Formula & Space group & Method & Mass per unit volume [g/cc] & Signed distance to the hull of all other phases (positive above) [meV atom⁻¹] & Atomisation energy per atom [eV per atom] \\
\hline
Ra4OF6 & P42/nmc & r2SCAN meta-GGA & 6.60 & 27 & 5.03 \\